First-principles data

Crystal & Symmetry & System & Theory & Result \\
\hline
Mg2GdNi9 & R-3m & neutral missing nickel atom (VNi) (site 3 of 3), 36-atom supercell, elemental reference states & PBEsol & formation energy E_f 1.7 eV \\
AgCu2GaS4(110) surface & Pmn21 & film thickness 9.7 Å & r2SCAN+SOC & density of states N(E) averaged over approximately EF ± 0.2 eV 0.671 states/eV per atom \\